DFT results

Formula, Symmetry, Case, Method, Remark, IP [eV]
As2In5PSb2, #119, "(1 0 0) facet, 4.4 Å slab", DFT-LDA, -, 4.83
InGa2AlO6, C2/c, "(001) surface, 7.8 Å film", HISS, -, 7.95
SnSi3, Pmmn, "(100) surface, 12.1 Å film, hydrogen-capped", r2SCAN+rVV10, -, 4.78
ordered Ga0.75Al0.25N, #8, "(0 1 0) facet, 7.9 Å slab", r2SCAN+D3(BJ), -, 5.94
Cu2SSe2Sn, #36, "(1 1 0) facet, 17.6 Å slab", r2SCAN+D3(BJ)-ATM, -, 5.17
CdAs2, P41212, "(001) surface, 10.3 Å film", r2SCAN+D3(BJ), -, 4.72
lithium hexafluorophosphate, #225, "(0 0 1) facet, 14.6 Å slab", DFT (PBEsol), -, 9.71
Pb4Se4SnTe, #8, "(0 1 0) facet, 8.7 Å slab", DFT (PBEsol), -, 4.59
CdHg2Se5Zn2, #44, "(0 1 0) facet, 6.3 Å slab", HSE06 hybrid DFT, -, 5.80
Mo2SSeTe2, -, atomically thin sheet, HSE06 hybrid DFT, doubtful, 5.53
γ-palladium dichloride, -, "atomically thin sheet, 1L", r2SCAN+rVV10, -, 6.69
Al2Te5, C2/m, "sheet, 2 layers", vdW-DF3-opt1, -, 4.95
GeN4Si2, #11, "(0 1 0) facet, 4.4 Å slab", DFT (PBEsol), -, 5.95
NaO2Cl, C2/c, "(010) surface, 12.9 Å film", HSE06 hybrid DFT, -, 5.38
CrH6Rb3, #225, "(1 1 0) facet, 12.3 Å slab", HSE06 hybrid DFT, -, 4.87
BiLiSn3Te5, #160, "(11-20) facet, 6.6 Å slab", HSE06 hybrid DFT, -, 4.93